DFT results

We ran DFT (PBEsol) on a neutral Pd-site vacancy in intermetallic Mg₅Pd [P4/mmm] (24-atom supercell) and found that its near-Fermi-level density of states (DOS, window half-width ≈ 0.4 eV) is 0.388 states/eV per atom.
When L12 NbRh₃ is calculated with SCAN, the near-Fermi-level density of states (DOS, window half-width ≈ 0.4 eV) is 0.548 states/eV per atom.
We ran DFT (r2SCAN) on intermetallic Mg₁₄InBi [P-6m2] and found that its near-Fermi-level density of states (DOS, window half-width ≈ 0.4 eV) is 0.388 states/eV per atom.
We ran DFT (LDA) on Ti₆NO [R-3] and found that its near-Fermi-level density of states (DOS, window half-width ≈ 0.4 eV) is 0.764 states/eV per atom.
We ran DFT (r2SCAN) on the strontium copper tin germanide Sr₂Cu₄SnGe₃ [P-4m2] and found that its near-Fermi-level density of states (DOS, window half-width ≈ 0.4 eV) is 0.387 states/eV per atom.
When Y2Ni4Ga3Si [P-4m2] is calculated with hybrid DFT (HSE06), the near-Fermi-level density of states (DOS, window half-width ≈ 0.4 eV) is 0.460 states/eV per atom.
We ran DFT (r2SCAN) on a neutral Ba-site vacancy in ordered Ba₀.₇₅Sr₀.₂₅Au [Im-3m] (32-atom supercell) and found that its near-Fermi-level density of states (DOS, window half-width ≈ 0.4 eV) is 0.693 states/eV per atom.
When the barium gallium germanide BaGaGe [P6₃/mmc] is calculated with DFT (PBEsol), the near-Fermi-level density of states (DOS, window half-width ≈ 0.4 eV) is 0.468 states/eV per atom.